First-principles data

With GGA-PBE, we obtain for the cubic Ba2IrAu(110) surface (Fm-3m) a surface energy of 0.44 J/m2.
With r2SCAN+rVV10, we obtain for the (0001) surface of Li2ThN2 (P-3m1) a surface energy of 0.94 J/m2.
Calculations on the orthorhombic RaNiSi(201) surface (Pnma) (spin-paired calculation) with r²SCAN yield a surface energy of 0.64 J/m2.
Calculations on the (001) surface of CaAu (I41/amd) with GGA-PBE yield a surface energy of 0.55 J/m2.
Calculations on the orthorhombic Ce3B2C3(111) surface (Cmmm) with r2SCAN+rVV10 yield a surface energy of 1.17 J/m2.
With r2SCAN+rVV10, we obtain for the orthorhombic YCuS2(100) surface (Pnma) a surface energy of 0.81 J/m2.
Calculations on the orthorhombic BaCaSi(100) surface (Pnma) with GGA-PBE yield a surface energy of 0.53 J/m2.
With r2SCAN+rVV10, we obtain for the monoclinic TaReO6(010) surface (Cm) a surface energy of 0.97 J/m2.
Calculations on the rock-salt CeS(100) surface with GGA-PBE yield a surface energy of 0.73 J/m2.
Calculations on the rhombohedral PbSnTe2(10-11) surface (R-3m) with r2SCAN+rVV10 yield a surface energy of 0.40 J/m2.
With r2SCAN+rVV10, we obtain for the quartz-type GeO2(0001) surface a surface energy of 1.03 J/m2.
With r2SCAN+rVV10, we obtain for the (001) surface of LaCoSb2 (P4/nmm) a surface energy of 1.05 J/m2.